Calculated properties

FeN<sub>2</sub>Sr in P-1, No. 2 | DFT-r2SCAN | ΔE to next VB (same spin): 0.12 eV
ferric arsenate (FeAsO<sub>4</sub>) in P6<sub>4</sub>22, No. 181 | r2SCAN+U | number of 3d electrons per iron atom in filled states: 5.7 | centroid of the occupied Fe 3d PDOS (E<sub>VBM</sub> = 0): -4.95 eV | number of 4s electrons per arsenic atom in filled states: 0.5 | centroid of the occupied As 4s PDOS (E<sub>VBM</sub> = 0): -8.81 eV | number of 4p electrons per arsenic atom in filled states: 1.1 | centroid of the occupied As 4p PDOS (E<sub>VBM</sub> = 0): -4.56 eV
CCo<sub>2</sub>InNi in P4/mmm, No. 123 | DFT-r2SCAN | ρλ along the worst axis: 26.9 ×10⁻¹⁶ Ω m²
Ag<sub>3</sub>HfSc<sub>4</sub> in P4/mmm, No. 123 | DFT-r2SCAN | elastic constant C<sub>11</sub>: 124 GPa | elastic constant C<sub>12</sub>: 55.9 GPa | elastic constant C<sub>13</sub>: 72.7 GPa | elastic constant C<sub>33</sub>: 111 GPa | elastic constant C<sub>44</sub>: 51.6 GPa | elastic constant C<sub>66</sub>: 31.1 GPa
AgCl<sub>6</sub>Fr<sub>2</sub>Mo in Fm-3m, No. 225 | r2SCAN + spin-orbit coupling | m<sub>orb</sub>(Mo) for M ∥ c: -0.061 μB | orbital moment of Mo for a-axis magnetisation: -0.061 μB
Cl<sub>6</sub>LiMnSr in C2, No. 5 | r2SCAN+U+rVV10 shifted to the HSE06 gap | long-wavelength refractive index: 1.88 | ε<sub>∞</sub>: 3.52 | refractive index at 589 nm: 1.79 | long-wavelength refractive-index anisotropy: 0.224 | birefringence Δn at 589 nm: 0.275 | lowest photon energy with direct absorption coefficient α<sub>dir</sub> ≥ 1 μm⁻¹: 1.85 eV
BiCoSc<sub>3</sub> in P2<sub>1</sub>/m, No. 11 | DFT-r2SCAN | ω<sub>p</sub>: 1.50 eV | rms band velocity at the Fermi level: 1.72 ×10⁵ m/s | resistivity–mean free path product (ρλ): 39.8 ×10⁻¹⁶ Ω m² | ħω_p,min: 1.16 eV | max. plasma freq.: 1.81 eV | ρλ product along the best axis: 27.9 ×10⁻¹⁶ Ω m²
C10H18CuN4O14P4 in P-1 | r2SCAN+rVV10 | saturation magnetisation μ_0M_s: 0.024 T